| Crystal | Symmetry | System | Functional | Remark | Result |
|---|---|---|---|---|---|
| vacancy on the Ga site near the interface of SiO2 on both polar surfaces of GaN | - | 3.9 Å inside GaN from its N-polar (000-1) interface with SiO2 (interface 2), bonded to 4 N | TASK | one site in one model; the same calculation in HSE06 missed its lab check | U_eff (q = -1) 0.48 eV |
| baddeleyite (zirconium dioxide) | - | magnesium at the zirconium position next to tantalum at the zirconium position, charge 0, spin 1/2, about C1 symmetry, nucleus: Zr with 7 O at 2.03 to 2.27 Å, 2.2 Å from the atom with the most spin | HSE06 | this charge is never the stable one; the isotropic part is numerically unsure by about 3 MHz; the isotropic part lacks core polarization | a_iso(⁹¹Zr) 11.1 MHz |
| tetragonal rutile stannic oxide | - | aluminum at the tin position next to indium at the tin position, charge -1, spin 1/2, about Cs symmetry, nucleus: Al with 6 O at 1.86 to 2.06 Å, part of the defect, 2.06 Å from the atom with the most spin | HSE06 | - | ²⁷Al CQ -2.70 MHz; asymmetry parameter η 0.37; spin-up minus spin-down electron count in the atom's Voronoi cell -0.008 electrons; Ns↑ − Ns↓ in the atom's PAW sphere -0.002 electrons; p-orbital spin population in the atom's PAW sphere -0.003 electrons; atomic d spin population ρd (PAW sphere) -0.002 electrons |
| titanium | #194 | freestanding (0001) thin film (t = 1.39 nm), 6-layer slab at 300 K, current in the [1-100] direction | PBEsol on rescaled r2SCAN geometries | not checked against measurements; functionals differ widely on its moments | Sharvin conductance per width GSh/W at a Fermi-level offset of -0.2 eV 15.7 G₀/nm; Sharvin conductance per width GSh/W at a Fermi-level offset of -0.1 eV 15.6 G₀/nm; Sharvin conductance per width GSh/W at a Fermi-level offset of +0.1 eV 16.8 G₀/nm; Sharvin conductance per width GSh/W at a Fermi-level offset of +0.2 eV 18.1 G₀/nm |